DFT results

Compound  Space group  System  Method  Remark  Bulk modulus [GPa]
cubic CoLiSiZr  No. 216  -  HSEsol  -  165
cubic PtTi  No. 198  in the unit cell of PtAl  PET-OMat-S (machine-learned potential)  -  257
tetragonal Ag2Pd5Zr  No. 139  -  EAM (force field)  -  132
cubic H6Rb3Tc  No. 225  -  DFT (PBEsol)  -  23
trigonal Co7MnNi2  No. 156  -  MACE-MPA-0 (machine-learned potential)  -  190
NaMgYI6  P312  on the lattice of NaMgBiI6  SevenNet-l3i5+D3(BJ) (machine-learned potential)  -  19
monoclinic B3N4Sb  No. 8  in the unit cell of AlB3N4  GFN1-xTB (tight binding)  doubtful: it relaxed to a cell whose proportions differ from the given one's by over 8%  127
NbMnRuGa  F-43m  -  MACE-MPA-0 (machine-learned potential)  -  214